DFT results

According to PBEsol on HSE06 geometries, a substitutional iron impurity at the indium site in bixbyite In2O3 [Ia-3] (charge +1, spin 2, on the In site with 6 O at a mean 2.19 Å, about C2 symmetry, nucleus: In with 6 O at 2.16 to 2.32 Å, 3.81 Å from the atom with the most spin, mean of 2 alike) (remark: the isotropic part lacks core polarization) has a ¹¹⁵In isotropic hyperfine constant of 7.06 MHz and a ¹¹⁵In dipolar hyperfine coupling T (A∥ = A_iso + 2T) of 0.72 MHz.
According to r2SCAN on HSE06 geometries, the complex formed by a substitutional tin impurity at the gallium site and a vacant zinc site in InGaZnO4 [P2/m] (Ga and Zn ordered in rows, charge 0, spin 1/2, about C1 symmetry, nucleus: In with 6 O at 2.13 to 2.22 Å, 2.22 Å from the atom with the most spin, the higher in isotropic coupling's size of 2 such) (remark: this charge is never the stable one; the isotropic part lacks core polarization) has a ¹¹⁵In isotropic hyperfine constant of -186 MHz and a ¹¹⁵In dipolar hyperfine coupling T (A∥ = A_iso + 2T) of 1.40 MHz.